First-principles data

compound & system & functional & remark & result \\
\hline
gaseous LaOCl & name: chlorooxolanthanum & ωB97M-V//ωB97X-D3(BJ) & - & O(2p) character of the hole left by vertical ionisation 72 %; La(5d) character of the hole left by vertical ionisation 7 %; Cl(3p) character of the hole left by vertical ionisation 7 %; La(5p) character of the hole left by vertical ionisation 4 %; fraction of the vertically ionized orbital outside the occupied free-atom shells 8 %; RMS radius of the orbital vacated by vertical ionization 1.6 Å \\
gaseous SeO2 & name: selenium dioxide & ωB97M-V//ωB97X-D3(BJ) & - & O(2p) character of the hole left by vertical ionisation 87 %; Se(4s) character of the hole left by vertical ionisation 6 %; Se(4p) character of the hole left by vertical ionisation 4 %; RMS radius of the orbital vacated by vertical ionization 1.4 Å \\
gaseous AsO2 & name: arsenic dioxide & ωB97M-V//ωB97X-D3(BJ) & spin-contaminated & O(2p) character of the hole left by vertical ionisation 74 %; As(4s) character of the hole left by vertical ionisation 15 %; As(4p) character of the hole left by vertical ionisation 8 %; RMS radius of the orbital vacated by vertical ionization 1.5 Å \\
gaseous H3PO3 & name: phosphonic acid & ωB97M-V//ωB97X-D3(BJ) & - & O(2p) character of the hole left by vertical ionisation 92 %; RMS radius of the orbital vacated by vertical ionization 1.3 Å \\
gaseous IrF3(OH) & name: trifluoro(hydroxo)iridium & ωB97M-V//ωB97X-D3(BJ) & spin-contaminated & O(2p) character of the hole left by vertical ionisation 63 %; Ir(5d) character of the hole left by vertical ionisation 31 %; F(2p) character of the hole left by vertical ionisation 6 %; RMS radius of the orbital vacated by vertical ionization 1.4 Å \\
gaseous AsH2(OiPr) & name: isopropoxyarsine & ωB97M-V//ωB97X-D3(BJ) & - & O(2p) character of the hole left by vertical ionisation 59 %; C(2p) character of the hole left by vertical ionisation 16 %; H(1s) character of the hole left by vertical ionisation 15 %; As(4p) character of the hole left by vertical ionisation 6 %; RMS radius of the orbital vacated by vertical ionization 1.7 Å \\
gaseous AsO(OH) & name: hydroxooxoarsenic & ωB97M-V//ωB97X-D3(BJ) & - & O(2p) character of the hole left by vertical ionisation 85 %; As(4s) character of the hole left by vertical ionisation 6 %; As(4p) character of the hole left by vertical ionisation 5 %; RMS radius of the orbital vacated by vertical ionization 1.4 Å \\
gaseous BH2(OSiMe3) & name: (trimethylsiloxy)borane & ωB97M-V//ωB97X-D3(BJ) & - & O(2p) character of the hole left by vertical ionisation 33 %; C(2p) character of the hole left by vertical ionisation 29 %; H(1s) character of the hole left by vertical ionisation 24 %; B(2p) character of the hole left by vertical ionisation 6 %; RMS radius of the orbital vacated by vertical ionization 2.0 Å \\
gaseous cyclopentanone & - & ωB97M-V//ωB97X-D3(BJ) & - & O(2p) character of the hole left by vertical ionisation 63 %; C(2p) character of the hole left by vertical ionisation 30 %; RMS radius of the orbital vacated by vertical ionization 1.6 Å \\
gaseous GaO(OH) & name: hydroxooxogallium & ωB97M-V//ωB97X-D3(BJ) & - & O(2p) character of the hole left by vertical ionisation 90 %; Ga(4p) character of the hole left by vertical ionisation 8 %; RMS radius of the orbital vacated by vertical ionization 1.1 Å \\
gaseous H2NO & name: aminoxyl radical & ωB97M-V//ωB97X-D3(BJ) & - & O(2p) character of the hole left by vertical ionisation 53 %; N(2p) character of the hole left by vertical ionisation 46 %; RMS radius of the orbital vacated by vertical ionization 1.1 Å \\
gaseous Cu(OEt) & name: ethoxocopper & ωB97M-V//ωB97X-D3(BJ) & - & O(2p) character of the hole left by vertical ionisation 70 %; Cu(3d) character of the hole left by vertical ionisation 13 %; H(1s) character of the hole left by vertical ionisation 10 %; C(2p) character of the hole left by vertical ionisation 4 %; RMS radius of the orbital vacated by vertical ionization 1.4 Å \\
gaseous GeMe3(OMe) & name: methoxytrimethylgermane & ωB97M-V//ωB97X-D3(BJ) & - & O(2p) character of the hole left by vertical ionisation 60 %; C(2p) character of the hole left by vertical ionisation 24 %; H(1s) character of the hole left by vertical ionisation 11 %; RMS radius of the orbital vacated by vertical ionization 1.8 Å \\
gaseous GeMe3(OCH2CF3) & name: trimethyl(2,2,2-trifluoroethoxy)germane & ωB97M-V//ωB97X-D3(BJ) & - & O(2p) character of the hole left by vertical ionisation 48 %; C(2p) character of the hole left by vertical ionisation 35 %; H(1s) character of the hole left by vertical ionisation 6 %; RMS radius of the orbital vacated by vertical ionization 2.0 Å \\
gaseous VO2(OH) & name: hydroxodioxovanadium & ωB97M-V//ωB97X-D3(BJ) & - & O(2p) character of the hole left by vertical ionisation 98 %; RMS radius of the orbital vacated by vertical ionization 1.5 Å \\
gaseous CF3NO & name: trifluoronitrosomethane & ωB97M-V//ωB97X-D3(BJ) & - & O(2p) character of the hole left by vertical ionisation 50 %; N(2p) character of the hole left by vertical ionisation 27 %; F(2p) character of the hole left by vertical ionisation 8 %; N(2s) character of the hole left by vertical ionisation 6 %; RMS radius of the orbital vacated by vertical ionization 1.3 Å \\